Computed values

Calculations on an O atom (bonded to 2 Ga; 3.16 Å from the defect) at interstitial H (charge +1; as a hydroxyl; nearest metals Ga at 2.4 Å, Ga at 2.5 Å, Ga at 2.6 Å, Ga at 2.8 Å and Ga at 3.1 Å) in amorphous In-Ga oxide (In:Ga = 1:5) with r2SCAN meta-GGA (remark: such values missed their lab check; a learned potential made the glass; includes a lasting rearrangement of the glass; the sign means little, as η is near 1) yield a NQCC C_Q for ¹⁷O of -5.33 MHz and a η (EFG) of 0.98.
Calculations on an O atom (bonded to 1 In and 2 Ga; 2.40 Å from the defect) at interstitial H (charge +1; as a hydroxyl; nearest metals Ga at 2.5 Å, In at 2.6 Å, Ga at 2.6 Å, In at 2.7 Å and In at 2.9 Å) in amorphous indium gallium oxide with an atomic In:Ga ratio of 1:2 with LAK on r2SCAN geometries (remark: such values missed their lab check; a learned potential made the glass) yield a NQCC C_Q for ¹⁷O of 4.02 MHz.
With r2SCAN with semicore states, we obtain for an O atom (bonded to 1 In and 2 Ga at 1.79 to 2.22 Å) in amorphous oxide with a metal composition of In:Ga:Zn = 1:3:2 (quenched structure 8, no defects) (remark: such values missed their lab check; a learned potential made the glass) a NQCC C_Q for ¹⁷O of 5.39 MHz.
Calculations on an O atom (bonded to 2 In and 2 Zn at 2.00 to 2.20 Å) in amorphous indium zinc oxide with an atomic In:Zn ratio of 1:2 (quenched structure 7, no defects) with LAK on r2SCAN geometries (remark: such values missed their lab check; a learned potential made the glass) yield a NQCC C_Q for ¹⁷O of -2.52 MHz.